At the SG4 level, orthorhombic Pb2Hg2S3Te (Amm2) shows a hole mass (harmonic mean over directions) of 1.127 m_e.
At the DFT (PBEsol) level, rocksalt beryllium monoxide shows a hole mass (harmonic mean over directions) of 0.960 m_e, a shear modulus (Hill average) of 165.5 GPa, a Young's modulus (Hill average) of 407.8 GPa, an elastic constant C11 of 338.5 GPa and an elastic constant C12 of 211.4 GPa. Measurements on BeO (P63mc) find a shear modulus of 165 GPa (293 K, polycrystal average from single-crystal data) and a Young's modulus of 400 GPa (ceramic, hot pressed).
At the TASK level, tetragonal LaKF4 (P4/mmm) (remark: doubtful) shows a hole mass (harmonic mean over directions) of 2.947 m_e.
According to DFT (PBEsol), rhombohedral RbAgF6 (R-3m) has a hole mass (harmonic mean over directions) of 4.152 m_e.
At the PBEsol+D3(BJ) level, rhombohedral CdBi2S4 (R-3m) (-0.75% uniaxial strain along [1-100]) shows a hole mass (harmonic mean over directions) of 0.341 m_e, an energy relative to the unstrained cell of 0.309 meV/atom and a uniaxial stress, positive in tension of -0.575 GPa.
According to hybrid DFT (HSE06), cubic BaSrLaRuO6 (F-43m) (remark: not the ground state; doubtful) has a hole mass (harmonic mean over directions) of 1.883 m_e.
At the DFT (PBEsol) level, trigonal PbMn2Cl6 (P-31m) (-1% uniaxial strain along [0001]) (remark: doubtful) shows a hole mass (harmonic mean over directions) of 1.202 m_e.
According to DFT (LDA), orthorhombic BaPdS2 (Cmcm) (-3% biaxial strain in the (001) plane, other dimensions held) (remark: doubtful) has a hole mass (harmonic mean over directions) of 1.157 m_e.
At the DFT (PBEsol) level, rhombohedral MgGa2GeO6 (R3) shows a hole mass (harmonic mean over directions) of 1.726 m_e and a median energy of the optical transitions of 9.840 eV.
At the OFR2 level, Lu2SnTe (I-42d) shows a hole mass (harmonic mean over directions) of 0.523 m_e.
At the mBJ level, monoclinic Pb5SnS5Se (Pm) (remark: doubtful) shows a hole mass (harmonic mean over directions) of 0.163 m_e.
According to MGGAC, trigonal LiPbCoH6 (P3m1) has a hole mass (harmonic mean over directions) of 0.931 m_e.
According to DFT (r2SCAN), monoclinic LiAg3Cd2Ge2S4Se4 (C2) has a hole mass (harmonic mean over directions) of 0.429 m_e.
At the TPSS level, SrZrTeO6 (P312) (at 9 GPa) (remark: doubtful) shows a hole mass (harmonic mean over directions) of 7.038 m_e.
At the GFN1-xTB (tight binding) level, orthorhombic HfTi3O8 (Immm) shows a hole mass (harmonic mean over directions) of 0.797 m_e.
At the r2SCAN+rVV10 level, monoclinic CHN5O3 (Cc) (remark: doubtful) shows a hole mass (harmonic mean over directions) of 4.188 m_e.
At the DFT (PBEsol) level, Be2Cd3SSe4 (Imm2) shows a hole mass (harmonic mean over directions) of 0.703 m_e, a shear modulus (Hill average) of 24.89 GPa, a Young's modulus (Hill average) of 65.66 GPa, a Poisson's ratio (Hill average) of 0.319 and a longitudinal speed of sound in a polycrystal of 4.246 km/s.
At the TASK level, 2H-stannic sulfide (+3.6% shear strain between [1-100] and [11-20]) (remark: doubtful) shows a hole mass (harmonic mean over directions) of 1.333 m_e.
According to DFT (r2SCAN), monoclinic In5AlP6 (Pm) (+2.25% biaxial strain in the (010) plane, other dimensions held) has a hole mass (harmonic mean over directions) of 0.189 m_e, an energy relative to the unstrained cell of 12.72 meV/atom and a mean in-plane stress, positive in tension of 3.519 GPa.
According to r2SCAN+D3(BJ), orthorhombic C4H4I2ZnN2 (Imma) (at 1.5 GPa) has a hole mass (harmonic mean over directions) of 0.580 m_e.
At the DFT (PBEsol) level, Cs2SnCl2At2 (I4/mmm) (at 0.5 GPa) shows a hole mass (harmonic mean over directions) of 0.233 m_e.
At the DFT (r2SCAN) level, CSe2 (P42/mnm) (at 1 GPa) (remark: doubtful) shows a hole mass (harmonic mean over directions) of 0.774 m_e.
According to DFT (LDA), InGa5P6 (Pmm2) (+0.75% shear strain between [100] and [010]) has a hole mass (harmonic mean over directions) of 0.205 m_e.
According to DFT (LDA), monoclinic GeH3BCl5PPb (P2_1/m) (at 1 GPa) (remark: doubtful) has a hole mass (harmonic mean over directions) of 2.309 m_e.